DFT results

Compound, Space group, Case, Method, Remark, Result, observed
Hf-Zr-Ga compound Hf₃ZrGa₂, No. 42, -, LDA, -, theoretical band gap 0.0 eV, -
MgGe2O5, P-1, -, rigid-ion Morse (force field), -, elastic Debye temperature 536.5 K, -
Ge₂Pt₆Si, No. 174, -, WC, -, theoretical band gap 0.0 eV, -
GeSSe₃Sn, -, ultrathin sheet, SCAN, -, theoretical band gap 0.5 eV, -
ScAlO3 perovskite, Pnma, "(001) surface, 7.5 Å film", r²SCAN, -, ionization potential 6.8 eV, -
Cu₂InAlO₄ (copper indium aluminum oxide), No. 164, "(101̄0) slab, 10.8-Å-thick slab", PBE+U+D3(BJ), -, electron affinity 4.6 eV, -
Al₂NP(112̄0), No. 160, 5.2-Å-thick slab, r²SCAN, -, theoretical smallest direct gap 1.153 eV, -
zinc-blende CuCl, F-43m, "(110) surface, 5.6 Å film", r2SCAN+D3(BJ), doubtful: it includes the strain energy of another functional's geometry, surface energy 0.1 J/m², -
hcp silver(0001), -, 4.7-Å-thick slab, LDA, doubtful: it includes the strain energy of another functional's geometry, surface energy 1.2 J/m², Ag (Fm-3m): mean surface energy 1.14 J/m² (crystal-vapour)
Ti-Nb-Ru-Al compound TiNbRu₄Al₂, No. 166, -, GGA-PBE, -, energy of formation -0.7 eV per atom, -
OSb₂Te₂, No. 12, "neutral oxygen vacancy, calculated in a cell of 30 atoms", PBE+D3(BJ), -, theoretical gap between filled and empty levels 0.000 eV, -
CdAu3P6, C2, -, PBE+D3, doubtful: it includes the strain energy of another functional's geometry, energy of mixing from Au2P3 and Cd2P3 in the C2/m structure -24.08 meV/atom, -
rock-salt zinc oxide(0 0 1), -, 8.5-Å-thick slab, GGA-PBE, -, surface energy 0.6 J/m², -
HfZrO4, P-4m2, "neutral Hf interstitial, 24-atom cell, from the pure elements", PET-OMat-S (machine-learned potential), -, defect formation energy 4.2 eV, -
MnP-type nickel monosilicide(1 0 0), No. 62, 7.8-Å-thick slab, GGA-PBE, -, density of states within about 0.2 eV of the Fermi level 0.517 states/eV per atom, -
HfSSe, No. 156, "ultrathin sheet, 1-layer", LDA, doubtful, ionization potential 6.1 eV, -
CrMn₂Se₃ (chromium manganese selenide), No. 71, -, GGA-PBEsol, -, energy of formation -0.3 eV per atom, -
SiS2, -, "Se substituting for S in a sheet, 1 in 24", HSE06@PBE, -, electron affinity 3.4 eV, -
Sc₂InN₃ (scandium indium nitride), No. 71, -, r²SCAN, -, volume 12 Å³ per atom, -
B2 cobalt aluminide(1 1 0), -, 8.0-Å-thick slab, r²SCAN, doubtful: it includes the strain energy of another functional's geometry, surface energy 2.5 J/m², -
Pt-Ag-Cu compound PtAg₃Cu₄, No. 160, "(112̄0) slab, 5.4-Å-thick slab", LDA, doubtful: it includes the strain energy of another functional's geometry, surface energy 1.9 J/m², -
GdKOSe(112̄0), No. 160, 3.8-Å-thick slab, GGA-PBE, -, electron affinity 2.6 eV, -
AlBiInP, No. 160, -, GGA-PBEsol, -, energy of formation -0.1 eV per atom, -
ZrVC2, R-3m, "Ta substituting for V, 1 in 7", r²SCAN, -, substitution energy -0.7 eV, -